1. Cl₈FeTl₅ [#216]: r²SCAN+U+rVV10 average Bader charge of Tl 0.73 e, average Bader charge of Fe 1.61 e, average Bader charge of Cl -0.66 e
2. Cu2NiPSe4 [P1]: r2SCAN average Bader charge of Cu 0.43 e, average Bader charge of Ni 0.43 e, average Bader charge of P 0.40 e, average Bader charge of Se -0.42 e